Simulation summary

Formula, Space group, Method, Result
orthorhombic K2BeTe2, Ibam, r²SCAN+rVV10, avg. Bader vol. (K) 23.1 Å³; avg. Bader vol. (Be) 3.3 Å³; avg. Bader vol. (Te) 56.0 Å³
Mg14AgGa, Amm2, r²SCAN, avg. Bader vol. (Mg) 16.2 Å³; avg. Bader vol. (Ag) 42.4 Å³; avg. Bader vol. (Ga) 41.1 Å³
rhombohedral Ti3Rh3Ga2, R3m, r²SCAN, avg. Bader vol. (Ti) 10.4 Å³; avg. Bader vol. (Rh) 19.0 Å³; avg. Bader vol. (Ga) 13.7 Å³
orthorhombic KZn4(PO4)3, Pccn, r²SCAN, avg. Bader vol. (K) 18.9 Å³; avg. Bader vol. (Zn) 11.1 Å³; avg. Bader vol. (P) 2.8 Å³; avg. Bader vol. (O) 16.5 Å³
Hf2TiPd, P4/mmm, r²SCAN, avg. Bader vol. (Hf) 18.8 Å³; avg. Bader vol. (Ti) 14.7 Å³; avg. Bader vol. (Pd) 23.2 Å³
Y7Ru2Bi2, Imm2, r²SCAN, avg. Bader vol. (Y) 19.4 Å³; avg. Bader vol. (Ru) 40.1 Å³; avg. Bader vol. (Bi) 43.6 Å³
cubic Cs2KYbBr6, Fm-3m, r²SCAN+rVV10, avg. Bader vol. (Cs) 44.0 Å³; avg. Bader vol. (K) 19.1 Å³; avg. Bader vol. (Yb) 14.2 Å³; avg. Bader vol. (Br) 43.6 Å³
tetragonal YbZn11, I4_1/amd, r²SCAN, avg. Bader vol. (Yb) 17.2 Å³; avg. Bader vol. (Zn) 15.1 Å³
hexagonal Y3Cu11Si4, P6_3/mmc, r²SCAN, avg. Bader vol. (Y) 14.2 Å³; avg. Bader vol. (Cu) 13.6 Å³; avg. Bader vol. (Si) 16.8 Å³
monoclinic LaCuTe2, P2_1/c, r²SCAN+rVV10, avg. Bader vol. (La) 23.7 Å³; avg. Bader vol. (Cu) 16.0 Å³; avg. Bader vol. (Te) 37.7 Å³
cubic Ag2Ta2O7, Fd-3m, r²SCAN, avg. Bader vol. (Ag) 16.3 Å³; avg. Bader vol. (Ta) 8.8 Å³; avg. Bader vol. (O) 12.9 Å³
trigonal K3MgCd2Cl9, P-3m1, r²SCAN+rVV10, avg. Bader vol. (K) 23.7 Å³; avg. Bader vol. (Mg) 5.4 Å³; avg. Bader vol. (Cd) 14.9 Å³; avg. Bader vol. (Cl) 32.0 Å³
triclinic Cs3SnPSe7, P-1, r²SCAN+rVV10, avg. Bader vol. (Cs) 38.9 Å³; avg. Bader vol. (Sn) 20.7 Å³; avg. Bader vol. (P) 15.1 Å³; avg. Bader vol. (Se) 37.7 Å³
Rb2Mg3GeAs4, C222, r²SCAN+rVV10, avg. Bader vol. (Rb) 29.4 Å³; avg. Bader vol. (Mg) 6.7 Å³; avg. Bader vol. (Ge) 19.6 Å³; avg. Bader vol. (As) 42.6 Å³
tetragonal RbTl2CdBr5, I4/mcm, r²SCAN+rVV10, avg. Bader vol. (Rb) 28.3 Å³; avg. Bader vol. (Tl) 29.8 Å³; avg. Bader vol. (Cd) 20.0 Å³; avg. Bader vol. (Br) 36.9 Å³
monoclinic Mg8RhBi2, C2/m, r²SCAN, avg. Bader vol. (Mg) 9.2 Å³; avg. Bader vol. (Rh) 68.0 Å³; avg. Bader vol. (Bi) 55.8 Å³
cubic InRh4S8, F-43m, r²SCAN, avg. Bader vol. (In) 19.9 Å³; avg. Bader vol. (Rh) 14.2 Å³; avg. Bader vol. (S) 22.6 Å³
C13H8AgF3N4O3S2, P-1, r²SCAN+rVV10, avg. Bader vol. (F) 15.4 Å³
monoclinic TaVO4, C2/m, r²SCAN+U, avg. Bader vol. (Ta) 9.6 Å³; avg. Bader vol. (V) 8.1 Å³; avg. Bader vol. (O) 14.5 Å³
Ca3MnO4, Pmmm, r²SCAN+U, avg. Bader vol. (Ca) 11.3 Å³; avg. Bader vol. (Mn) 11.0 Å³; avg. Bader vol. (O) 14.9 Å³
cubic YSc3Fe, Pm-3m, r²SCAN, avg. Bader vol. (Y) 27.2 Å³; avg. Bader vol. (Sc) 16.4 Å³; avg. Bader vol. (Fe) 44.3 Å³
monoclinic CsAlP2Se3S4, C2, r²SCAN+rVV10, avg. Bader vol. (Cs) 38.1 Å³; avg. Bader vol. (Al) 5.0 Å³; avg. Bader vol. (P) 12.4 Å³; avg. Bader vol. (Se) 33.5 Å³; avg. Bader vol. (S) 31.5 Å³
orthorhombic Y6Ru5In, Cmmm, r²SCAN, avg. Bader vol. (Y) 14.8 Å³; avg. Bader vol. (Ru) 26.2 Å³; avg. Bader vol. (In) 26.3 Å³
tetragonal La2FeIn8, P4/mmm, r²SCAN, avg. Bader vol. (La) 23.5 Å³; avg. Bader vol. (Fe) 16.2 Å³; avg. Bader vol. (In) 27.0 Å³